CrPt₅ (P4/mmm, #123), -0.5% biaxial strain parallel to (001) by PBEsol => net magnetic moment μ 0.06 Bohr magnetons per atom